DFT results

* otherwise H-covered Si(001)-2×1, band of the bend of GeH bonded to Ge and two Si (the lower in wavenumber of 2 such; one mode per cell) at the reacting site after the step H2O(g) → OH* + H* (at the two atoms of one dimer (bare Ge and bare Ge)), 2.4 nm² cell: r²SCAN+rVV10 (remark: the product may have lower forms) wave number (harmonic) 535 cm⁻¹, ν̃_harm with H replaced by ²H 383 cm⁻¹
* α-cristobalite SiO2(101) surface with 4.9 single silanol groups per nm², band of the Si-O stretch of OH bonded to Ga and Si (mixed with the motion of the slab's own bonds; one mode per cell) at the reacting site after the step O-H* + GaMe3 → O-GaMe2* + CH4, computational cell 1.6 nm² in area: r²SCAN+rVV10 (remark: such values missed their lab check in r2SCAN+rVV10; the product may have lower forms) wave number (harmonic) 861 cm⁻¹, ν̃_harm with H replaced by ²H 861 cm⁻¹